HSE06 gives Lu6AlGaN2 (lutetium aluminum gallium nitride) (Fm-3m, no. 225) (in the unit cell of Sc6AlGaN2) an electronic DOS in a window of about ±0.2 eV centered on the Fermi energy of 0.267 states/eV per atom.

rVV10 gives HfSTe (P3m1, no. 156) an electronic DOS in a window of about ±0.2 eV centered on the Fermi energy of 0.201 states/eV per atom.